First-principles data

With r2SCAN+rVV10 on rescaled rev-vdW-DF2 geometries, we obtain for the Al-terminated NiAl(100) slab with P substituted at one Al site 5.7 Å below the surface (remark: the same calculation in rev-vdW-DF2 missed its lab check on pure metals; the clean slab may be magnetic; run without spin, though it may be magnetic) a substitution energy (P taken from gaseous PH3 minus 3/2 H2, Al returned to solid Al) of 1.10 eV. Calculations on Hf in place of one Cu atom 1.8 Å below the Cu(100) surface with RPBE on rescaled rev-vdW-DF2 geometries (remark: the same calculation in rev-vdW-DF2 missed its lab check on pure metals) yield a substitution energy (Hf taken from solid Hf, Cu returned to solid Cu) of 0.03 eV and a segregation energy (from the like site 5.4 Å deep, negative if this site is favored) of -0.11 eV. Calculations on the Si-terminated CoSi₂(111) slab with Sb substituted at one Si site 1.5 Å below the surface with BEEF-vdW on rescaled rev-vdW-DF2 geometries (remark: the same calculation in rev-vdW-DF2 missed its lab check on pure metals; the thin clean slab is slightly more stable with its upper planes slid; metastable, as the impurity lies lower away from the site) yield a substitution energy (Sb taken from gaseous SbH3 minus 3/2 H2, Si returned to solid Si) of 0.37 eV and a segregation energy (from the like site 6.1 Å deep, negative if this site is favored) of -0.01 eV. With BEEF-vdW on rescaled rev-vdW-DF2 geometries, we obtain for Mg_Pt in PtSi(011) (Si-terminated, site depth 1.0 Å) (shortest axis b, longest axis c, magnesium relaxes out of the lattice site) (remark: the same calculation in rev-vdW-DF2 missed its lab check on pure metals) a substitution energy (Mg taken from solid Mg, Pt returned to solid Pt) of 0.81 eV and a segregation energy (from the like site 4.0 Å deep, negative if this site is favored) of -0.76 eV. With r2SCAN+rVV10 on rescaled rev-vdW-DF2 geometries, we obtain for substitutional Ag at a top-layer Al site of the Al-terminated RuAl(100) surface (remark: the same calculation in rev-vdW-DF2 missed its lab check on pure metals) a substitution energy (Ag taken from solid Ag, Al returned to solid Al) of 1.65 eV and a segregation energy (from the like site 5.8 Å deep, negative if this site is favored) of -2.07 eV. With RPBE on rescaled rev-vdW-DF2 geometries, we obtain for Al(111) with one Al atom 2.4 Å below the surface replaced by Zn (remark: the same calculation in rev-vdW-DF2 missed its lab check on pure metals) a substitution energy (Zn taken from solid Zn, Al returned to solid Al) of 0.10 eV and a segregation energy (from the like site 4.7 Å deep, negative if this site is favored) of -0.01 eV. With RPBE on rescaled rev-vdW-DF2 geometries, we obtain for hafnium incorporated at one lattice site of the silicon plane that terminates the (112) surface of tetragonal WSi₂ (remark: the same calculation in rev-vdW-DF2 missed its lab check on pure metals) a substitution energy (Hf taken from solid Hf, Si returned to solid Si) of -0.09 eV and a segregation energy (from the like site 4.4 Å deep, negative if this site is favored) of -1.37 eV. Calculations on Zr in place of one Ir atom 0.3 Å below the Al/Ir-terminated IrAl(110) surface with r2SCAN+rVV10 on rescaled rev-vdW-DF2 geometries (remark: the same calculation in rev-vdW-DF2 missed its lab check on pure metals) yield a substitution energy (Zr taken from solid Zr, Ir returned to solid Ir) of 0.12 eV and a segregation energy (from the like site 4.4 Å deep, negative if this site is favored) of -2.37 eV. Calculations on W in place of one Si atom 2.5 Å below the Si-terminated tetragonal MoSi2(112) surface with r2SCAN+rVV10 on rescaled rev-vdW-DF2 geometries (remark: the same calculation in rev-vdW-DF2 missed its lab check on pure metals) yield a substitution energy (W taken from solid W, Si returned to solid Si) of 2.28 eV and a segregation energy (from the like site 4.4 Å deep, negative if this site is favored) of -0.45 eV. Calculations on Ru(101̄0) with one Ru atom 3.0 Å below the surface replaced by Zn with RPBE on rescaled rev-vdW-DF2 geometries (remark: the same calculation in rev-vdW-DF2 missed its lab check on pure metals) yield a substitution energy (Zn taken from solid Zn, Ru returned to solid Ru) of 0.57 eV and a segregation energy (from the like site 4.6 Å deep, negative if this site is favored) of 0.10 eV. With r2SCAN+rVV10 on rescaled rev-vdW-DF2 geometries, we obtain for Sn in place of one Si atom 3.5 Å below the Ni-terminated δ-Ni2Si(100) surface (axes b < a < c) (remark: the same calculation in rev-vdW-DF2 missed its lab check on pure metals; the clean slab may be magnetic) a substitution energy (Sn taken from solid α-Sn, Si returned to solid Si) of 1.89 eV. Calculations on F_Si in ScSi(010) (Sc-terminated, site depth 5.4 Å) (axes c < a < b, F relaxes off the site) with rev-vdW-DF2 (remark: this method missed its lab check on pure metals) yield a substitution energy (F taken from gaseous HF minus ½ H2, Si returned to solid Si) of 0.31 eV.